Formula, Symmetry, Case, Method, Result
TaN2F4, No. 2, -, rVV10, maximum first-shell N–neighbour separation r_max 1.105 Å
N2S3O, No. 9, under 8 GPa, r²SCAN+D3(BJ), maximum first-shell N–neighbour separation r_max 1.623 Å; (V − V_0)/V_0 -23.69 %